Crystal; Symmetry; System; Method; Remark; Result
Hf6CN5; C2/m; (100) surface, 6.8 Å film; r²SCAN; doubtful: it includes the strain energy of another functional's geometry; surface energy 1.53 J/m2
ZnBa₂As₂; C2/c; zinc-site gallium (Ga_Zn), on 1 of 6 sublattice sites; HSE; -; calculated gap between filled and empty levels 0.000 eV